With transition-state theory on ωB97M-V//r2SCAN+rVV10, we obtain for the reaction O-SiMe3* + AlCl3 → O-AlCl2* + SiMe3Cl (inhibitor's displacement; following O-H* + SiMe3(NMe2) → O-SiMe3* + HNMe2; the grafted Si is bonded to one O of the surface) on α-cristobalite SiO2(101) with 4.9 single silanols per nm² (1.63 nm² cell) (remark: not checked against measurements; a higher saddle may lie on the way; other bonds change too) a log10 of the reaction rate per free site in s⁻¹ from the gas at 1 Torr and 400 °C of 1.9, a lg(k/s⁻¹), adsorbed state → TS, at 100 °C of -5.9, a lg(k/s⁻¹), adsorbed state → TS, at 200 °C of -2.1, a lg(k/s⁻¹), adsorbed state → TS, at 300 °C of 0.4 and a lg(k/s⁻¹), adsorbed state → TS, at 400 °C of 2.1.
Calculations on the etch step (*Si)2(*SiH)Si(NH2) + HF(g) → (*Si)(*SiH)SiF(NH2) + *SiH (HF breaking the Si-Si back bond) on (100)-oriented silicon (2×1 surface, 1 NH2 + 1 H on each dimer, all NH2 on one side of the dimer row) (simulation cell of 1.18 nm²) with transition-state theory on RPBE//r2SCAN+rVV10 (remark: r2SCAN+rVV10 missed its lab check on barriers) yield a log10 of the reaction rate per free site in s⁻¹ from the gas phase at 1 Torr and 250 °C of -9.4, a log10 of the reaction rate per free site in s⁻¹ from the gas phase at 1 Torr and 600 °C of -4.3, a log₁₀[k(25 °C)/s⁻¹] for reaction from the adsorbed complex of -16.1, a log₁₀[k(250 °C)/s⁻¹] for reaction from the adsorbed complex of -3.5 and a log₁₀[k(600 °C)/s⁻¹] for reaction from the adsorbed complex of 3.4.
Calculations on the etch step (*Ge)(*GeH)GeF2 + HCl(g) → (*Ge)GeClF2 + *GeH2 (HCl breaking the Ge-Ge chain bond; once the site has reacted with 1 HF) on Ge(110) surface with each topmost Ge atom bonded to one H atom (simulation cell of 1.36 nm²) with transition-state theory on RPBE//r2SCAN+rVV10 (remark: r2SCAN+rVV10 missed its lab check on barriers) yield a log10 of the reaction rate per free site in s⁻¹ from the gas phase at 1 Torr and 25 °C of -23.9, a log10 of the reaction rate per free site in s⁻¹ from the gas phase at 1 Torr and 250 °C of -12.5 and a log10 of the reaction rate per free site in s⁻¹ from the gas phase at 1 Torr and 600 °C of -6.2.
Calculations on the etch step (*Si)2SiF2 + HF(g) → (*Si)SiF3 + *SiH (HF breaking the Si-Si back bond; once the site has reacted with 1 F2) on F/Si0.5Ge0.5(100)-(2×1) at a coverage of one F on each dimer atom (reacting Si initially bonded to two F (1.59, 1.59 Å) and two Si (2.33, 2.34 Å), breaking the 2.34 Å bond, cell area 1.22 nm²) with transition-state theory on rev-vdW-DF2//r2SCAN+rVV10 (remark: r2SCAN+rVV10 missed its lab check on barriers; one random arrangement of the alloy) yield a log10 of the reaction rate per free site in s⁻¹ from the gas phase at 1 Torr and 25 °C of -14.5, a log10 of the reaction rate per free site in s⁻¹ from the gas phase at 1 Torr and 250 °C of -7.3, a log10 of the reaction rate per free site in s⁻¹ from the gas phase at 1 Torr and 600 °C of -3.3, a log₁₀[k(25 °C)/s⁻¹] for reaction from the adsorbed complex of -11.7, a log₁₀[k(250 °C)/s⁻¹] for reaction from the adsorbed complex of -1.6 and a log₁₀[k(600 °C)/s⁻¹] for reaction from the adsorbed complex of 3.8.
Calculations on the etch step (*N)2(*NH)SiF + CHF3(g) → (*N)2SiF2···*NH(CHF2) (CHF3 adding across the Si-N back bond (to *NH)) on β-Si3N4(0001) (F: 6.0 nm⁻², NH: 6.0 nm⁻²) (simulation cell of 1.50 nm²) with transition-state theory on HSE06-D3(BJ)//r2SCAN+rVV10 with a CCSD(T) cluster correction (remark: r2SCAN+rVV10 missed its lab check on barriers) yield a log10 of the reaction rate per free site in s⁻¹ from the gas phase at 1 Torr and 25 °C of -64.9, a log10 of the reaction rate per free site in s⁻¹ from the gas phase at 1 Torr and 250 °C of -37.0, a log10 of the reaction rate per free site in s⁻¹ from the gas phase at 1 Torr and 600 °C of -22.0, a log₁₀[k(25 °C)/s⁻¹] for reaction from the adsorbed complex of -57.1 and a log₁₀[k(250 °C)/s⁻¹] for reaction from the adsorbed complex of -28.0.
With transition-state theory on RPBE//r2SCAN+rVV10, we obtain for the reaction SiH2Cl2(g) + H* → SiH2Cl* + HCl(g) (exchange with a surface group; the two bonds swap partners) at a surface C atom at a step's edge on H-covered 4H-SiC(0001) with bilayer steps (2.62 nm² cell) (remark: not checked against measurements) a log10 of the reaction rate per free site in s⁻¹ from the gas at 1 Torr and 1100 °C of -9.3, a log10 of the reaction rate per free site in s⁻¹ from the gas at 1 Torr and 1350 °C of -7.2 and a log10 of the reaction rate per free site in s⁻¹ from the gas at 1 Torr and 1600 °C of -5.6.
Calculations on the ligand transfer Cl* + HCOOH → HCOO* + HCl, which hands HCOO to a top Cu atom (originally bonded to 4 Cl) on CuCl2(001) (surface area of 1.67 nm² per cell) with transition-state theory on RPBE//r2SCAN+rVV10 (remark: r2SCAN+rVV10 missed its lab check on barriers; a lower magnetic state may exist; its electronic state is in doubt; the saddle may be that of another motion) yield a log10 of the reaction rate per free site (s⁻¹) from the gas at 1 Torr and 150 °C of -18.6, a log10 of the reaction rate per free site (s⁻¹) from the gas at 1 Torr and 250 °C of -14.7 and a log10 of the reaction rate per free site (s⁻¹) from the gas at 1 Torr and 350 °C of -12.1.